Ag$_2$ZnIn$_2$Se$_4$S (space group No. 8) by r2SCAN meta-GGA -> average volume per atom 26.2 Å^3/atom
Sr$_6$TiO$_8$ (space group No. 225) by HSE06+BSE -> E$_b$ (lowest direct exciton) 1.437 eV, E$_X$ (lowest bright state) 3.502 eV, BSE refractive index at 589 nm 2.002
mercuric molybdate (HgMoO$_4$) (space group No. 15), (100) in-plane biaxial strain of +2.4%, no out-of-plane cell relaxation by HSE06 hybrid DFT -> calculated minimum direct band gap 3.872 eV
In$_4$GaPSb$_4$ (space group No. 160) by GGA-PBEsol -> unit-cell parameter a 4.471 Å, cell parameter along the c axis 54.90 Å, density 5.487 g/cm³, ⟨d$_{NN}$⟩ 2.707 Å